{"formula": "trigonal CdBeSSe", "sg": "P3m1, no. 156", "case": "neutral antisite beryllium on the cadmium sublattice, periodic cell with 36 atoms", "xc": "DD-RSH-CAM", "calculated maximum gap around the Fermi energy [eV]": 2.591, "calculated energy separation between the highest filled and lowest empty states [eV]": 2.591}